{"formula": "Fm-3m Cs2TeBr6(100) on I4/mmm SrO2(001)", "xc": "r2SCAN+rVV10", "W_sep [J/m^2]": 0.177, "minimum distance across the interface d_min [Å]": 2.97, "interfacial dipole [eV]": -0.00832}
{"formula": "Fd-3m LiGa(111) on Fm-3m K2O(111), fit 3", "xc": "r2SCAN+rVV10 with HSE06 band edges", "remark": "this method failed a lab check: a barrier's change between two metals on one substrate", "Schottky barrier Φ_n [eV]": 1.30, "Schottky barrier Φ_p [eV]": 1.92}
{"formula": "AgMg(110)/LaOBr(001) (matlockite type) stack", "xc": "r2SCAN+rVV10", "remark": "this method failed a lab check: a work of adhesion's change between two substrates", "W_sep [J/m^2]": 0.250}
{"formula": "tetragonal CuInS2(103) with a trigonal BaMg2P2(10-11) overlayer", "xc": "r2SCAN+rVV10 with HSE06 band edges", "hole barrier from the film into the substrate [eV]": -0.473, "electron barrier from the substrate into the film [eV]": 0.0955}
{"formula": "cubic LaZn(110)/tetragonal InGaSb2(100) [zincblende (110)] contact", "xc": "r2SCAN+rVV10 with HSE06 band edges", "remark": "this method failed a lab check: a barrier's change between two metals on one substrate", "Schottky barrier Φ_n [eV]": -0.121, "Schottky barrier Φ_p [eV]": 0.234}
{"formula": "I4/mmm La2BiO2(101) on P63/mmc MoTe2(0001)", "xc": "r2SCAN+rVV10", "remark": "this method failed a lab check: work of separation", "W_sep [J/m^2]": 0.554}
{"formula": "amorphous Ca0.6Zr0.4O1.02N0.25 on GaN", "xc": "r2SCAN with hybrid band edges", "remark": "a learned potential made the glass", "hole barrier from the semiconductor into the insulator [eV]": -0.441}
{"formula": "Cd4OS3", "sg": "I-42m", "xc": "DFT (r2SCAN)", "shear modulus [GPa]": 17, "modulus of elasticity [GPa]": 46}
{"formula": "Cu(001)/YVO4(100) (zircon type) stack", "xc": "r2SCAN+rVV10", "metal–substrate distance [Å]": 1.81}
{"formula": "R-3m RbHoSe2(0001) on I-42m Cu2CdSnTe4(101)", "xc": "r2SCAN+rVV10 with HSE06 band edges", "remark": "4f levels left out", "hole barrier from the film into the substrate [eV]": 0.0866, "electron barrier from the substrate into the film [eV]": 2.14}
{"formula": "P-1 Ca2V2O7(101) on R-3c Al2O3(01-12), fit 2", "xc": "r2SCAN+rVV10 with HSE06 band edges", "hole barrier from the film into the substrate [eV]": -0.211, "electron barrier from the substrate into the film [eV]": -3.90}
{"formula": "F-43m AlP(110) on Fm-3m CaS(100)", "xc": "r2SCAN+rVV10", "W_sep [J/m^2]": 0.410, "minimum distance across the interface d_min [Å]": 2.39, "interfacial dipole [eV]": 1.26}
{"formula": "Fm-3m Pt(111) on P63/mmc YSF(0001), fit 2", "xc": "r2SCAN+rVV10", "remark": "this method failed a lab check: work of separation", "W_sep [J/m^2]": 0.544}
{"formula": "cubic BP(110) with a cubic LaAlO3(110) overlayer", "xc": "r2SCAN+rVV10 with HSE06 band edges", "hole barrier from the film into the substrate [eV]": -3.14, "electron barrier from the substrate into the film [eV]": -0.217}
{"formula": "W(110) [Im-3m]/cubic La2Hf2O7(110) contact", "xc": "r2SCAN+rVV10 with HSE06 band edges", "remark": "this method failed a lab check: a barrier's change between two metals on one substrate", "Schottky barrier Φ_n [eV]": 2.29, "Schottky barrier Φ_p [eV]": 3.61}
{"formula": "cubic TiN(100) on a hexagonal MoSe2(0001) substrate, coincidence cell 2", "xc": "r2SCAN+rVV10", "remark": "this method failed a lab check: work of separation", "W_sep [J/m^2]": 0.777}
{"formula": "Cr3Hf on top of HfO2", "xc": "DFT (r2SCAN)", "remark": "a learned potential made the glass; this method failed a lab check: effective work function on HfO₂", "Φ_m,eff [eV]": 3.72}
{"formula": "AlxGa1−xN (x = 0.6875)/AlxGa1−xN (x = 0.875) heterostructure (substrate: GaN(0001))", "xc": "HSE06+SOC", "electron barrier from the first layer into the second layer [eV]": 0.296, "calculated bandgap of the first layer [eV]": 4.45, "calculated bandgap of the second layer [eV]": 4.80}
{"formula": "Pbca ZnSb(010) on I4/mmm Ba2ZnN2(001)", "xc": "r2SCAN+rVV10", "W_sep [J/m^2]": 0.704, "minimum distance across the interface d_min [Å]": 1.83, "interfacial dipole [eV]": 2.13}
{"formula": "bilayer with BiClTe on top of TiNBr", "xc": "HSE06 with r2SCAN's spin-orbit shift", "calculated bandgap of the bottom layer [eV]": 1.60, "calculated bandgap of the top layer [eV]": 1.54}
{"formula": "cubic GaAs(110) on a monoclinic Ga2O3(100) substrate", "xc": "r2SCAN+rVV10", "W_sep [J/m^2]": 0.392, "minimum distance across the interface d_min [Å]": 2.00, "interfacial dipole [eV]": -0.0936}
{"formula": "Hg0.0625Cd0.9375S0.3125Se0.5Te0.1875/InxAl1−xAs (x = 0.8125) heterostructure (substrate: MgS0.5Te0.5(110))", "xc": "HSE06+SOC", "remark": "this method failed a lab check: barrier for electrons", "electron barrier from the first layer into the second layer [eV]": -0.0807}
{"formula": "F-43m GaAs(111)B on R-3m TlSbTe2(0001)", "xc": "r2SCAN+rVV10", "W_sep [J/m^2]": 0.651, "minimum distance across the interface d_min [Å]": 2.66, "interfacial dipole [eV]": 0.860}
{"formula": "AlAs/ZnxCd1−xS (x = 0.6875) heterostructure (substrate: GaAs(110))", "xc": "HSE06+SOC", "hole barrier from the first layer into the second layer [eV]": 1.08, "calculated bandgap of the first layer [eV]": 1.97, "calculated bandgap of the second layer [eV]": 2.57}
{"formula": "P-4m2 AlInAs2(100) [zincblende (110)] on C2/m As2Te3(201)", "xc": "r2SCAN+rVV10 with HSE06 band edges", "hole barrier from the film into the substrate [eV]": -0.373, "electron barrier from the substrate into the film [eV]": 0.360}
{"formula": "CdTe(001) contacted by VSi2", "xc": "r2SCAN with HSE06 band edges", "remark": "this method failed a lab check: a barrier's change between two contacts on one III–V crystal; this method failed a lab check: a barrier's change between two nitrides or other such compounds on Si or Ge", "Schottky barrier Φ_n [eV]": 0.515, "Schottky barrier Φ_p [eV]": 0.728}
{"formula": "Na on InGaP2(110)", "xc": "DFT (r2SCAN)", "energy per unit interface area [J/m^2]": -0.539}
{"formula": "hexagonal Re(0001) on a hexagonal AlN(11-20) substrate", "xc": "r2SCAN+rVV10", "remark": "this method failed a lab check: work of separation", "W_sep [J/m^2]": 2.83}
{"formula": "cubic Ta(110) on a tetragonal AgAlSe2(110) substrate", "xc": "r2SCAN+rVV10", "remark": "this method failed a lab check: work of separation", "W_sep [J/m^2]": 2.41}
{"formula": "Si0.8Ta0.2O1.28N0.55–GaN interface", "xc": "r2SCAN with hybrid band edges", "remark": "a learned potential made the glass; this method failed a lab check: barrier for electrons", "electron barrier from the semiconductor into the insulator [eV]": 1.93}
{"formula": "hexagonal PtSn(10-10) on a tetragonal Sn(110) substrate", "xc": "r2SCAN+rVV10", "W_sep [J/m^2]": 1.46, "minimum distance across the interface d_min [Å]": 2.73, "work function of the film minus that of the substrate [eV]": -0.0570}
{"formula": "cubic Co2MnSi(110)/orthorhombic CaSnO3(100) contact", "xc": "r2SCAN+rVV10 with HSE06 band edges", "remark": "this method failed a lab check: a barrier's change between two metals on one substrate", "Schottky barrier Φ_n [eV]": 0.205, "Schottky barrier Φ_p [eV]": 4.00}